{"formula": "In2STe2", "case": "atomically thin sheet", "xc": "PBE", "remark": "doubtful: the cell and its end members may not have kept one structure", "mixing enthalpy ΔH_mix with respect to In2S3 and In2Te3 in the same 2D structure [meV atom⁻¹]": 70.45}